Simulation summary

TiMnRhSi (F$\bar{4}$3m) by MACE-MPA-0 (machine-learned potential) → bulk modulus 214 GPa
Mn$_{4}$ZnAl (Cmmm) by r2SCAN → density of states within about 0.2 eV of the Fermi level 0.835 states/eV per atom
TiWGe$_{2}$Si$_{2}$ (F222) by PET-MAD-S 1.6 (machine-learned potential) (remark: without LO-TO splitting) → highest zone-center phonon 372 cm-1
BeSe (beryllium selenide) (P$\bar{3}$m1) by N12 (remark: doubtful: it includes the strain energy of another functional's geometry) → formation energy -0.64 eV/atom